Calculated properties

| Crystal | Symmetry | System | Functional | Computed electronic band gap [eV] |
|---|---|---|---|---|
| ordered Ba0.75Ca0.25O | Cmmm, no. 65 | fixed Sr3CaO4 cell | PBEsol+D3(BJ) | 0.54 |